At the PBEsol level, cubic HfOs (space group Pm$\bar{3}$m, cubic) shows an intrinsic resistivity at 300 K of 3.8 micro-ohm cm.
According to vdW-DF2, Pt (space group Fm-3m) has a density of states within about 0.2 eV of the Fermi energy of 2.196 states/eV per atom, an average v$_{F}$ of 3.468 10⁵ m/s, a G$_{VRH}$ of 31.09 GPa, a modulus of elasticity (Hill average) of 87.87 GPa, an elastic stiffness c11 of 192.0 GPa and an elastic stiffness c12 of 156.8 GPa. In the lab, it shows a shear modulus of 61 GPa (fcc), a Young's modulus of 173 GPa (293 K, 99.9% Pt), a C11 of 346.7 GPa (fcc, 298 K) and a C12 of 250 GPa (single crystal).
According to r²SCAN, cubic zinc monoselenide (-1% uniaxial strain along [111]) has a strain energy E$_{s}$ of 0.704 meV atom⁻¹ and a uniaxial stress σ (positive in tension) of -0.937 GPa.
At the r²SCAN level, HfTi2N3 (space group I4/mmm) shows a mean atomic volume of 10.3 Å3/atom.